Simulation summary

With r²SCAN+rVV10, we obtain for the neutral Cl vacancy (VCl) in monoclinic TlTaOBr2Cl2 in C2, no. 5 (Cl-rich conditions) an unrelaxed formation energy E_f of 3.83 eV. Calculations on a neutral Sb vacancy in SrSb2 in P21/m (site 2e at 0.44 0.25 0.89, Sb-rich) with r²SCAN+rVV10 yield an unrelaxed formation energy E_f of 1.15 eV and a net moment change of 0.0 μB. With r2SCAN, we obtain for the neutral Ru vacancy (VRu) in cubic Mn2RuSi in F-43m, no. 216 (Ru-rich conditions) an unrelaxed formation energy E_f of 1.98 eV and a net moment change of 4.4 μB. With r2SCAN, we obtain for the neutral Nb vacancy (VNb) in cubic Nb3Zn3N in Fd-3m, no. 227 (Nb-rich conditions) an unrelaxed formation energy E_f of 3.07 eV and a net moment change of 0.0 μB.